First-principles data

TM run on UWN4 (space group P4/mmm) finished: density of states within about 0.4 eV of the Fermi energy = 0.403 states/eV per atom, mixing enthalpy with respect to Fm-3m UN2 and Fm-3m WN2 = 70.06 meV atom⁻¹
PBEsol run on Mg2RuIn (space group P63/mmc), Sn substituting for In, 1 in 8 finished: density of states within about 0.4 eV of the Fermi energy = 0.549 states/eV per atom